Calculated properties

| formula | theory | energy relative to the initial configuration [eV] |
|---|---|---|
| Si: silicon with 1 Al, 1 Si and 1 H added, in charge state +2, structure 360b6c | PBEsol | 0.26 |